First-principles data

crystal & case & method & shortest Cl-Ti distance [Å] & shortest Cl-Si distance [Å] & Bader charge of the Cl solute [e] & expansion normal to the boundary, relative to the clean one [Å] \\
\hline
Cl substituting for Si at the (011) twin boundary in C54 TiSi2 & 3.53 solute atoms per nm², with a the shortest axis and c the longest & DFT-r2SCAN & 2.51 & 2.75 & -0.81 & 0.08 \\